Computed values

Si: silicon with 1 Cu, 1 Si and 2 H added, in charge state +1, structure 6ae9c5; DFT-r2SCAN; E − E_start: -0.98 eV